Computed values

ZnIn₄P₄S (space group R3m, #160) by DFT (r2SCAN) => formation energy -0.46 eV/atom
NaAlS₂ (space group P3̄m1, #164) by WC+SOC => theoretical smallest direct gap 3.178 eV
Heusler ScPd2In (space group Fm-3m), on the lattice of TiPd2In by DFT (PBEsol) => density of states within about 0.2 eV of the Fermi level 0.474 states/eV per atom, mean Fermi velocity 6.492 10⁵ m/s, Drude plasma energy (mean over directions) 5.882 eV, resistivity times mean free path, ρλ (mean over directions) 9.572 10⁻¹⁶ Ω m²
Pt₂Fe₇ (space group P3̄1m, #162) by LAK => theoretical band gap 0.00 eV
SrCaS2 (space group P4/mmm), -1.5% biaxial strain in the (001) plane by DFT (r2SCAN) => volume 24.9 Å³/atom
TiRuCu₂ (space group P4/mmm, #123) by MACE-MPA-0 (machine-learned potential) => shear modulus (Hill average) 49.90 GPa, Young's modulus (Hill average) 137.8 GPa, elastic constant C11 233.0 GPa, elastic constant C12 217.2 GPa, elastic constant C13 154.4 GPa, elastic constant C33 224.9 GPa
Nb2TaMo (space group C2/m) by DFT (PBEsol) => bulk modulus 211 GPa
ordered LaP₀.₅Sb₀.₅ (space group P4/mmm, #123) by DFT (r2SCAN) => volume 31.8 Å³/atom
LiCo2IO6 (space group R3) by DFT (PBEsol) (remark: without LO-TO splitting) => highest zone-center phonon 614 cm-1
YScCTe (space group P63mc) by hybrid DFT (HSE06) => formation energy -1.04 eV/atom
Cs5AuO2S (space group P4/mmm) by DFT (r2SCAN) => theoretical smallest direct gap 1.533 eV
orthorhombic Cu₃Ge, under biaxial strain of +1.5% in the (001) plane by DFT (PBEsol) => volume 12.4 Å³/atom
Zr2NTe (space group P63/mmc) by hybrid DFT (HSE06) (remark: without LO-TO splitting) => highest zone-center phonon 481 cm-1
ScAlO₂Cl₂ (space group Pmm2, #25) by rVV10 => volume 16.9 Å³/atom
ordered Ga₀.₄Al₀.₆P₀.₆As₀.₄ (space group R3m, #160) by hybrid DFT (HSE06) => theoretical smallest direct gap 2.256 eV
Ti2Sn (space group P63/mmc) by hybrid DFT (HSE06) => lowest optical phonon at the zone centre (negative if imaginary) 73.45 cm⁻¹
AgSO₄ (space group P1̄, #2), under biaxial strain of +1.5% in the (010) plane by DFT (PBEsol) => volume 14.3 Å³/atom
BaPdZn₂ (space group R3̄m, #166) by hybrid DFT (HSE06) => volume 24.8 Å³/atom
Pd₃Al (space group Immm, #71) by DFT (PBEsol) => density of states within about 0.4 eV of the Fermi level 0.600 states/eV per atom, highest zone-centre vibration of the computed cell 242.4 cm⁻¹
Ba₂TcH₇ (space group Cm, #8), +4.5% shear deformation between [001] and [010] by PET-OMat-S+D3(BJ) (machine-learned potential) (remark: without LO-TO splitting) => highest zone-center phonon 1954 cm-1
LaHI₂ (space group R3m, #160) by PBEsol+D3 (remark: doubtful) => electron effective mass 1.04 m_e
NaMgZnBO₃Br₂ (space group R3, #146) by DFT (PBEsol) (remark: doubtful) => hole mass (harmonic mean over directions) 3.022 m_e
Ge₆S₃Se₂Te (space group C2/m, #12) by PET-MAD-S 1.6 (machine-learned potential) => bulk modulus 37 GPa
HfIrRhSn (space group I4̄m2, #119) by DFT (PBEsol) => bulk modulus 213 GPa